Simulation summary

Compound, Space group, Case, Theory, Result, measured
Ti2VSi3, No. 38, (100) in-plane biaxial strain of +1.6%, DFT-HSE06, volume 14.0 Å³ per atom, -
Rh2CuGa, Fm-3m, -, DFT-r2SCAN, "density of states within about 0.2 eV of the Fermi level 0.897 states/eV per atom; mean Fermi velocity 3.847 10⁵ m/s; Drude plasma energy (mean over directions) 6.187 eV; resistivity times mean free path, ρλ (mean over directions) 7.361 10⁻¹⁶ Ω m²", -
ZnHOF, Pmn21, -, DD-r²SCANH, calculated band gap 7.06 eV, "ZnHOF (Pna21): optical gap 3.6 eV (298 K, direct transition assumed in Tauc analysis, UV-Vis Tauc plot)"
stannite Cu2CdSiTe4, -, (001) in-plane biaxial strain of +0.5%, PET-OMAD-S (machine-learned potential), volume 27.6 Å³ per atom, -